Calculated properties

Calculations on the La-Sc-Pd compound La₂ScPd₉ in P4/mmm with DFT-r2SCAN yield a Vzz at the La nucleus of -1.10 ×10²¹ V/m², an EFG asymmetry (La) of 0.00, a magnitude of the La quadrupole coupling constant of 5.46 MHz, a La NQR frequency ν_NQR (highest line) of 1.17 MHz, a Vzz at the Sc nucleus of -0.14 ×10²¹ V/m² and an EFG asymmetry (Sc) of 0.00.

With r2SCAN+rVV10, we obtain for the cesium silver americium iodide Cs₂AgAmI₆ in Fm3̄m a magnetisation μ0M of 0.16 T and a Fermi-level spin polarization of 100 %.